Simulation summary

We ran r²SCAN+rVV10 on atomic Cl adsorbed on fluorinated monoclinic HfO2(-111), with 18.3 F per nm² (areal density of adsorbates: 0.76 nm⁻²) (remark: the surface is metastable, as it has a lower form; a bond of the surface opens) and found that its d_min(Cl_ads-Hf_surf) is 2.87 angstrom.